First-principles data

- aqueous oxidation of the Si-H bond of Si-H on the dimer of a nine-atom cage cut from Si(100) and capped with H (a cluster model of silicon) by HO2⁻, 3 further explicit waters, etchant at 1 mol/L, multistep oxidation: ωB97M-V/SMD//B3LYP-D4 (remark: this method missed its lab check; probably too high, as this functional overestimates saddles with a long O-O bond) relative Gibbs energy of TS2 at 25 °C (forming H-O, breaking Si-H and O-O, transferring H, separated reactants = 0) 88.0 kJ mol⁻¹
- F interstitial in an amorphous Ga-Zn mixed oxide (Ga:Zn = 1:2 by moles of metal), at a site where it rests at charge -1 as a fluoride ion, with F bonded to Zn at 1.98 Å, Zn at 2.09 Å, Zn at 2.13 Å, Fermi level at the conduction band minimum, against ½F2: HSE06 (relaxed in HSE06) (remark: a learned potential made the glass; not checked against measurements; one site in one model; includes a lasting rearrangement of the glass) energy of formation for charge state -1 -3.58 eV
- Si–F bond cleavage in Si(OH)2F-F via acid hydrolysis with H3O⁺ in water, 3 further explicit waters, etchant at 1 mol/L, associative path: ωB97M-V/C-PCM//B3LYP-D4 (remark: this method missed its lab check; the change with temperature is unreliable; probably too high, as the hydronium must stay beside the bond) lg(k/s⁻¹) per bond from Eyring theory at 80 °C and c(etchant) = 1 mol/L -6.1, lg(k/s⁻¹) per bond from Eyring theory at 160 °C and c(etchant) = 1 mol/L -4.7
- wurtzite GaN (P63mc), technetium dopant on a gallium site, in its lowest form at each charge: DFT-r2SCAN (remark: not checked against measurements) trap level Et − Ev (+1/+2) 1.17 eV, dε(+2/+1)/dP, referenced to the VBM -9 meV/GPa, pressure coefficient of the depth of the (+2/+1) charge transition level below the conduction band edge 44 meV/GPa
- H interstitial defect in a low-density amorphous InGaZnO4 network (4.75 g cm⁻³), 168-atom sample no. 8, Fermi level at the conduction band minimum, against ½H2: HISS (remark: a learned potential made the glass; not checked against measurements) formation energy at the most stable site in charge state +1 -1.01 eV, E_form at the most stable site (q = -1, hydride only for q = -1) -0.06 eV
- gas-phase reaction MoF6 + SiH(NH2)3 → MoHF5 + SiF(NH2)3, second reactant: a molecular model of a hydride on nitride; surface modeled: silicon nitride: PW6B95-D3(BJ)//ωB97X-D3(BJ) (remark: not checked against measurements) enthalpy barrier at 298 K with respect to the free reactants on the singlet potential energy surface 15.6 kJ mol⁻¹
- amorphous Al2O3 with 7.2 OH per nm², reaction [C6H6N]* + W(CO)6 → [C6H6N]W(CO)5* + CO at a full inhibitor layer of aniline (bound by aniline + OH* → C6H6N* + H2O; 4.5 per nm²), less one molecule per cell,, 1.11 nm² cell: optB88-vdW//r²SCAN+rVV10 (remark: not checked against measurements; one patch of a glass that a learned potential made; the slab has a lower form) ETS relative to the separated reactants 1.20 eV, reaction barrier from the adsorbed state 1.83 eV, ΔEr for forming the adsorbed products from the non-interacting reactants 0.47 eV, ΔE, separated reactants → separated products 0.48 eV
- dissociation of adsorbed SiH2Cl2 into adsorbed SiH2Cl and Cl on Mo(110): r²SCAN+rVV10//rev-vdW-DF2 (remark: the same calculation in rev-vdW-DF2 missed its lab check; it probably has a faster way to split) barrier height from the adsorbed reactant to the transition state 0.01 eV, apparent activation energy relative to the gas-phase reactant -2.86 eV
- AlH3(NMe3) adsorbed on bare Ir(111), coverage 0.98 per nm², intact: r²SCAN+rVV10 (remark: at best metastable, as a reacted form is lower in r2SCAN+rVV10) shortest interfacial H-Ir bond, adsorbate H to substrate Ir 2.39 angstrom, largest change in Al-N bond length on adsorption 0.035 angstrom, largest change in C-H bond length on adsorption 0.015 angstrom
- breaking of the silicon-silicon bond in Si(OH)3-SiH3 (a molecular model of silicon) by the F⁻ ion in water, 2 further explicit waters, etchant at 1 mol/L, associative path: LC-ωPBE-D3(BJ)/SMD//B3LYP-D4 (remark: this method missed its lab check) Gibbs free energy change from the separated reactants to the product complex at 25 °C -74.2 kJ mol⁻¹
- isolated neutral He–Ru diatomic system, lowest electronic state found, relative to the separate atoms: scalar-relativistic ωB97M-V (remark: not checked against measurements) energy relative to the separated atoms at R = 0.7 Å 67.30 eV, energy relative to the separated atoms at R = 0.8 Å 40.66 eV, energy relative to the separated atoms at R = 0.9 Å 24.88 eV, energy relative to the separated atoms at R = 1 Å 15.20 eV, energy relative to the separated atoms at R = 1.1 Å 9.211 eV, energy relative to the separated atoms at R = 1.2 Å 5.544 eV
- gaseous IrCl2, name: iridium dichloride: binary-encounter-Bethe (BEB) theory on Hartree-Fock orbitals with an ωB97M-V threshold (remark: not checked against measurements; Hartree-Fock's electronic state may differ from DFT's) peak value of the total electron ionisation cross-section Q_ion 10.7 Å², energy of the electron-impact ionisation cross-section maximum 74 eV
- bilayer of WSSe (S-W-Se from the bottom) on WSSe (Se-W-S from the bottom) midway between AbA BcB and AbA CaC stacking, sites lettered from the bottom, anions in capitals, in an applied vertical field D/ε0, positive upward, atoms held fixed: DFT (LDA) (remark: not checked against measurements) E − E(AbA BcB) at -2 V/nm 20.14 meV per unit cell, E − E(AbA BcB) at -1 V/nm 19.70 meV per unit cell, E − E(AbA BcB) at -0.4 V/nm 19.43 meV per unit cell, E − E(AbA BcB) at 0 V/nm 19.24 meV per unit cell, E − E(AbA BcB) at 0.4 V/nm 19.05 meV per unit cell, E − E(AbA BcB) at 1 V/nm 18.77 meV per unit cell
- an antiparallel bilayer of PtSe2 in AbC AcB stacking, under a vertical pressure of 4 GPa, sites lettered from the bottom, anions in capitals: HSE06 on r²SCAN+rVV10 geometries (remark: not checked against measurements) calculated bandgap 0.90 eV
- gaseous cyclo[CH(CH2CH3)CH2CH2CH2CH2CH2], 10 Pa in 100 Pa of N2: unimolecular rate theory on PBE0-D3(BJ) (remark: the same calculation in ωB97M-V missed its lab check on main-group rates; faster routes may be missing) upper bound on the total one-step unimolecular decomposition rate constant, as log10(k/s⁻¹), at 100 °C -27.9, upper bound on the total one-step unimolecular decomposition rate constant, as log10(k/s⁻¹), at 200 °C -17.6, upper bound on the total one-step unimolecular decomposition rate constant, as log10(k/s⁻¹), at 300 °C -10.9, upper bound on the total one-step unimolecular decomposition rate constant, as log10(k/s⁻¹), at 400 °C -6.2, lower bound on decomposition temperature T_dec, defined by a total one-step unimolecular rate of 0.01 s⁻¹ 525 °C
- amorphous HfF4, reaction Hf* + F* + Sn(acac)2(g) → Hf(acac)* + SnF(acac)(g) at a top Hf atom (originally bonded to 6 F), 1.39 nm² cell: RPBE//r²SCAN+rVV10 (remark: not checked against measurements; one site of one small amorphous model) reaction energy of the ligand's uptake -0.76 eV
- hydroxylated monoclinic HfO2(-111), with 2.3 terminal OH and 2.3 bridging OH per nm², C atom (bonded to 4 C) of intact adsorbed tBuCOOH, coverage 0.76 per nm²: r²SCAN+rVV10 (remark: at best metastable, as a reacted form is lower) minimum C–C bond length 1.52 angstrom, C-C bond length (max) 1.54 angstrom, vertical distance above the highest heavy atom of the adsorbate-free surface 2.6 angstrom
- bond scission in CH3N* yielding CH2N* + H* on hexagonal MoSi2(10-11) terminated by Si atoms: harmonic transition-state theory on optB88-vdW//rev-vdW-DF2 (remark: the same calculation in rev-vdW-DF2 missed its lab check on barriers) log10(kf/s⁻¹) at 200 °C 4.6, log10(kf/s⁻¹) at 300 °C 6.1, log10(kf/s⁻¹) at 400 °C 7.1, lg(k_rev/s⁻¹) at 300 °C, site-normalised, unit coverages 8.2
- 4H-SiC (P63mc), defect pair of a carbon vacancy and a fluorine dopant on a carbon site, 4H polytype, charge 0, spin 1/2, on the quasi-cubic site of C and the quasi-cubic site of C, about C1 symmetry, nucleus: Si with 4 C at 1.85 to 1.90 Å, 2.9 Å from the atom with the most spin: PBEsol on HSE06 geometries net unpaired spin inside the atomic Voronoi polyhedron 0.027 electrons
- amorphous Si3N4 with F and NH surface densities of 4.3 and 4.3 nm⁻², respectively, etch step (*N)SiF3 + H(g) → *N• + SiHF3(g) (H• breaking the last Si-N back bond, from the Si side; once the site has reacted with 2 HF), at a site with one Si that starts bonded to F at 1.57, F at 1.58, F at 1.58 and N at 1.67 Å, whose 1.67 Å bond breaks, 1.16 nm² cell: rev-vdW-DF2//r²SCAN+rVV10 (remark: not checked against measurements; one patch of a glass that a learned potential made; one site of one small amorphous model; the surface is metastable, as it has a lower form) ΔE_ads prior to reaction (< 0 when bound) -0.05 eV
- O–H bond scission in adsorbed OH on Rh(211) with an O precoverage of 7.5 × 10^14 cm⁻², 1.07 nm² cell: rev-vdW-DF2 (remark: this method missed its lab check on clean surfaces' barriers) barrier height from the adsorbed reactant to the transition state 1.22 eV, transition-state energy relative to the separately adsorbed products 0.35 eV, ΔETS relative to the clean surface (gas-phase reference for both) 0.78 eV
- alpha-quartz GeO2, silicon dopant on a germanium site, in its lowest form at each charge: DD-r²SCAN (remark: not checked against measurements) P_min (q = 0), lowest principal value of the elastic dipole tensor Pij (P > 0 for expansion) -1.8 eV, intermediate principal elastic dipole component, charge 0 (sign convention: positive = expansive) -0.9 eV, largest eigenvalue of the defect force-dipole tensor at charge 0 (positive when the defect expands the lattice) -0.3 eV
- Si• with Ge, O and Si back bonds near the interface of HfO2/SiO2 on Si0.75Ge0.25(001) coherently strained to Si, 0.6 Å into the Si0.75Ge0.25 from interface 1, the upper (001) face of Si0.75Ge0.25 against SiO2, total charge 0, reaction: Si-H + HF → Si-F + H2: DFT-r2SCAN (remark: one path at one site in one model; not checked against measurements) ETS − EIS 0.75 eV, reverse reaction barrier 2.36 eV, EFS − EIS -1.62 eV
- gas-phase dissociation Me2O → OCH3 + CH3, parent molecule: dimethyl ether: ωB97M-V//ωB97X-D3(BJ) (remark: not checked against measurements) bond strength (BDE, 0 K) 3.49 eV